Simulation summary

La6SbBi5 (C2/m, no. 12), As_Bi center (site 1 of 3), substituted fraction x = 1/15 by DFT (LDA) => density of states within about 0.4 eV of the Fermi level 0.198 states/eV per atom